Computed values

Task: estimate the r²SCAN+rVV10 result for Zr₃Te₄ (P6₃/m).
Answer: density 6.19 g/cm³, formation energy with respect to competing phases 1 meV/atom, cohesive energy (E_coh) 5.07 eV per atom and Fermi-level density of states 0.29 per eV per atom

Task: estimate the phonons alone in PBEsol, at 300 K result for Li2IrAl (F-43m).
Answer: electronic mean free path ℓ at T = 300 K 17.2 nm

Task: estimate the DFT (r2SCAN) result for Zr₂Nb₂MoAl (Cmcm).
Answer: average volume per atom 19.0 Å3/atom

Task: estimate the DFT (r2SCAN) result for NiSi₄ (R-3m).
Answer: formation energy -0.18 eV per atom